Simulation summary

r²SCAN predicts that KAgF<sub>2</sub> [R-3m] has a calculated minimum vertical band gap of 3.838 eV.
AM05 predicts that NiCu<sub>3</sub> [I4/mmm] has a mean atomic volume of 10.9 Å³/atom.
r2SCAN+D3(BJ) gives NaInH<sub>4</sub> [Cmcm] a heat of formation of -0.04 eV/atom.
r²SCAN predicts that ZrSc [Pmma] (1 + 1 superlattice) has a total EPC strength λ of 0.654 and a mean free path l<sub>e</sub> of conduction electrons at 300 K of 2.276 nm.